First-principles data

r2SCAN predicts that La2Mg6Sn3 in P-62m, No. 189 has a d_NN(Mg–Sn) of 2.81 Å and a d_NN(La–Sn) of 3.49 Å. r2SCAN shifted to the HSE06 gap predicts that K3AgF7 in Cm has a computed E_onset − E_g of 0.13 eV, a direct optical absorption onset E_onset at 10 μm⁻¹ of 2.23 eV, a direct absorption coefficient at 589 nm of 0.76 per μm and a maximum theoretical PV efficiency for a 0.5-micrometer-thick absorber (direct absorption only) of 13.3 %. r2SCAN+rVV10 predicts that Rb3PrBi2S6 in C2/m, No. 12 has an E_f of -1.33 eV atom⁻¹. r2SCAN+rVV10 predicts that CaYbAsCl in R3m, No. 160 has an unscreened free-electron (Drude) plasma energy of 0.68 eV, a smallest eigenvalue of the unscreened plasma frequency tensor of 0.62 eV, a lowest plasmon excitation energy of 9.43 eV, a solar absorptance of an opaque sample of 78 %, a VLT (10 nm film) of 69 % and a width of the energy range where the principal components of Re ε differ in sign of 0.00 eV. r2SCAN gives Th2MgRuTl in P21/m an average Th Bader charge of 1.33 e, an average Mg Bader charge of 1.35 e, an average Ru Bader charge of -2.02 e and an average Tl Bader charge of -1.99 e. r2SCAN+rVV10 predicts that In4AsSe3 in I4/mmm, No. 139 has an interband part of Im ε(ω) at a photon energy of 0.5 eV of 14, an interband part of Im ε(ω) at a photon energy of 0.75 eV of 4.5, an interband part of Im ε(ω) at a photon energy of 1 eV of 3.3, an interband part of Im ε(ω) at a photon energy of 1.25 eV of 3.3, an interband part of Im ε(ω) at a photon energy of 1.5 eV of 2.9 and an interband part of Im ε(ω) at a photon energy of 2 eV of 3.0. r2SCAN predicts that RbNi(CN)2Br in I4/mmm, No. 139 has a conduction-band density-of-states effective mass of 6.7 m0, an effective density of states at the conduction band edge at 300 K of 4.3e+20 cm^-3, an energy offset of the next same-spin conduction band of 0.56 eV, a hole effective mass of 1.5 m0, a DOS effective mass m*_DOS (holes) of 3.2 m0 and a 300 K effective density of valence-band states N_V of 1.5e+20 cm^-3. r2SCAN predicts that Sr4CaAl9 in R-3m, No. 166 has a small-sphere absorption in water over the 400–700 nm range of 14 μm²/μm³ and a small-sphere absorption in water over the 700–1350 nm range of 5.6 μm²/μm³. r2SCAN predicts that Sr3Pd2Au in Cmmm has a density of states at the Fermi level of 0.35 per eV per atom. HSE06 predicts that double perovskite Sr2DyNbO6 (remark: 4f levels left out) has a computed E_gap of 4.87 eV. r2SCAN gives SrPdCu in P-6m2 a magnitude of C_Q(Pd) of 84.0 MHz, a highest ν_NQR(Pd) of 25.2 MHz, a Cu-site V_zz of 4.79 ×10²¹ V/m², an EFG asymmetry parameter η at the Cu site of 0.00, a magnitude of C_Q(Cu) of 25.5 MHz and a highest ν_NQR(Cu) of 12.7 MHz. r2SCAN predicts that Sr2PtCu2 in Immm, No. 71 has a reflectivity at 450 nm of 43 %, a reflectivity at 550 nm of 43 %, a reflectivity at 633 nm of 47 % and a reflectivity at 650 nm of 48 %. r2SCAN predicts that V2IrC in R3m, No. 160 has a d_NN(V–C) of 1.99 Å and a d_NN(V–Ir) of 2.66 Å. r2SCAN predicts that Ca2Ti6O11N2 in Cm has an electron effective mass m_e* along the b direction of 0.75 m0, a m_e* at 4° from the (100) plane normal of 4.0 m0 and an effective mass of electrons at an angle of 4° to the crystallographic c axis of 12 m0. r2SCAN predicts that Sr2Mg4Au3In in P-4m2, No. 115 has a real permittivity ε′ at 633 nm of -18 and a dielectric loss factor ε″ at 633 nm wavelength of 12. r2SCAN+rVV10 predicts that Tl3In3SnBr8 in R-3m, No. 166 has an energy above the ground-state hull of 83 meV/atom, a cohesive energy per atom of 2.80 eV atom⁻¹, a mass density of 5.06 g/cc and a ΔH_f (incl. SOC) of -0.741 eV atom⁻¹. r2SCAN+U predicts that usovite-type Ba2CaCuCr2F14 has a F 2p electron count per atom (filled states) of 5.7 and a mean energy of the filled fluorine 2p states measured from the valence band edge of -3.57 eV. r2SCAN predicts that PdSn in Pnma, No. 62 has a Pd 4d projected DOS at the Fermi level (states/eV per Pd atom) of 0.14, a Sn 5s projected DOS at the Fermi level (states/eV per Sn atom) of 0.069 and a Sn 5p projected DOS at the Fermi level (states/eV per Sn atom) of 0.25. r2SCAN+rVV10 predicts that C18H10F2N2O4 in P-1 has a stiffness matrix element C24 of 2.5 GPa, a stiffness matrix element C25 of -0.3 GPa, a stiffness matrix element C26 of 1.1 GPa, a stiffness matrix element C34 of 10.2 GPa, a stiffness matrix element C35 of 5.7 GPa and a stiffness matrix element C36 of 1.9 GPa. r2SCAN gives Ba2Sr3Au2 in C2/m, No. 12 a Ba 5d projected DOS at the Fermi level (states/eV per Ba atom) of 0.88, a Sr 4d projected DOS at the Fermi level (states/eV per Sr atom) of 0.60 and an Au 5d projected DOS at the Fermi level (states/eV per Au atom) of 0.029. r2SCAN+U predicts that KTi2F7 in P2/m, No. 10 has a maximum local spin magnetic moment μ_spin within a sphere of 0.73 μB. r2SCAN+U shifted to the HSE06 gap gives VSiO(PO4)2 in P4/ncc, No. 130 a refractive index perpendicular to the c axis at 589 nm of 1.65 and a n (E ∥ c, λ = 589 nm) of 1.78. r2SCAN+rVV10 gives Eu3CdO in Pm-3m, No. 221 a local magnetic moment on Eu of 6.72 μB, a local magnetic moment on Cd of 0.23 μB and a local magnetic moment on O of -0.09 μB. r2SCAN+rVV10 predicts that Ba2PdAg3Bi4 in P-4m2, No. 115 has a lightness in the CIE L*a*b* color space of 71, a CIELAB a* of -1, a CIELAB b* of -5 and a CIE 1976 a,b chroma of 5.